DFT results

Q: What does r2SCAN meta-GGA give for ordered Sn₀.₅Si₀.₃Ge₀.₂ in Cm?
A: The density of states within about 0.4 eV of the Fermi level is 0.064 states/eV per atom and the energy of mixing from SnGe and SnSi in the Cm structure is 7.691 meV/atom.

Q: What does GGA-PBEsol give for neutral Au_La (site 1 of 3) in AuRh₂La₅ in Fmmm (32-atom simulation cell, with respect to the elemental phases)?
A: The formation energy is -1.41 eV.

Q: What does PET-MAD-S 1.6 (machine-learned potential) give for Nb_Ta in ordered Hf₀.₅Zr₀.₅TaGe in I4mm (1 out of 10)?
A: The substitution energy is -0.20 eV.

Q: What does DFT-LDA give for Nb substituting for Mo (next to 6 Ge and 4 Si) in WMo2Ge3Si3 in Cm (1 in 6) (remark: doubtful: it includes the strain energy of another functional's geometry)?
A: The substitution energy is -0.19 eV.

Q: What does r2SCAN meta-GGA give for a GaNiAg₂F₈(010) slab in Cmmm (slab thickness = 11.1 Å)?
A: The work function is 7.34 eV.

Q: What does MACE-MPA-0 (machine-learned potential) give for ordered BeGeP₀.₅Sb₀.₅As in P1?
A: The volume is 20.8 Å³ per atom.

Task: estimate the HISS result for a (111)-oriented slab of V (film thickness ~8 Å).
Answer: work function 4.13 eV

Task: estimate the GGA-PBEsol result for the (100) surface of Ta3V2C5 in C2/m (13.3 Å film).
Answer: density of states within about 0.2 eV of the Fermi level 0.394 states/eV per atom